compound, functional, remark, per-path rate constant for hopping in the direction with the second-lowest barrier at 25 °C [s⁻¹], per-path rate constant for hopping in the direction with the second-lowest barrier at 100 °C [s⁻¹], per-path rate constant for hopping in the direction with the second-lowest barrier at 250 °C [s⁻¹], per-path rate constant for hopping in the direction with the second-lowest barrier at 400 °C [s⁻¹]
individual Ga atom on the (110) surface of Cu, transition-state theory on r2SCAN+rVV10, this method missed its lab check on barriers, 0.0025, 2.8, 8400, 710000
"isolated Bi atom on pristine Pnma-NiSi(010) (b < a, c)", transition-state theory on rev-vdW-DF2 with r2SCAN+rVV10's prefactor, "the same calculation in r2SCAN+rVV10 missed its lab check on barriers; the thin slab distorts; the surface is metastable, as it has a lower form", 100, 12000, 2.5e+06, 4.8e+07
a single W adatom on Rh(110), transition-state theory on PBEsol, "the same calculation in r2SCAN+rVV10 missed its lab check on barriers; the adatom is metastable, as it's lower once it enters or rearranges the surface", 2.4e-29, 3.9e-21, 8.6e-12, 1.3e-06